DFT results

HSE06 gives Hf substituting for Mo (site 1 of 2) in MoN (space group P63/mmc) (1 in 36) a density of electronic states g(E) within roughly 0.4 eV on either side of the Fermi level of 0.290 states/eV per atom. LDA gives a neutral antimony-on-nickel antisite defect (Sb_Ni) (site 2 of 3) in tetragonal Ca2InNi4Sb3 (space group P-4m2, no. 115) (30-atom cell) a density of electronic states g(E) within roughly 0.4 eV on either side of the Fermi level of 0.489 states/eV per atom.